Computed values

interstitial H near the interface of SiO2 on the polar faces of 4H-SiC (model 3), 5.0 Å into the 4H-SiC from interface 1, the Si face, (0001), of 4H-SiC against SiO2, bonded to 1 C + 1 Si at charge +1, bonded to 4 Si at charge -1 / DFT-r2SCAN (remark: one site in one model; a metastable level in HSE06; the same calculation in HSE06 missed its lab check) / +1/0 CTL referenced to the 4H-SiC VBM: 2.12 eV